First-principles data

[r²SCAN+rVV10] Be2GeTe4 in I-42m: net magnetization = 0.00 μ_B/atom
[r²SCAN+U] TlCrO₄Cl in No. 85: calculated energy band gap = 1.98 eV
[r²SCAN] Ba₂Pt₂In in No. 15: surface energy γ of the lowest-energy face in its most stable termination = 0.51 J/m², work function of the most stable termination of the lowest-energy surface = 2.34 eV
[r²SCAN] Cs₆RhPd₂₃Te₁₂ in No. 8: calculated energy band gap = 0.00 eV